When V2SiGeO4 (space group R-3m) (periodic 2/2 multilayer) is calculated with PBEsol (remark: doubtful: it relaxed to a cell whose proportions differ from the given one's by over 8%), the density of states within about 0.4 eV of the Fermi level is 0.568 states/eV per atom, the spin polarisation near the Fermi level is 2.46 % and the largest spin moment on one atom is 0.300 μB.

We ran r2SCAN+rVV10 on Ti3Pb (space group Pm-3n) (remark: doubtful: the cells may be in different spin or electronic states, so their differences needn't come from the stated change) and found that its density of states within about 0.4 eV of the Fermi level is 0.793 states/eV per atom.

When Nb2C (space group P-3m1) is calculated with HSEsol, the density of states within about 0.4 eV of the Fermi level is 0.267 states/eV per atom.

When Co2PtCuO4 (space group P2/m) (periodic 1/1 multilayer) is calculated with vdW-DF3-opt2, the density of states within about 0.4 eV of the Fermi level is 0.367 states/eV per atom.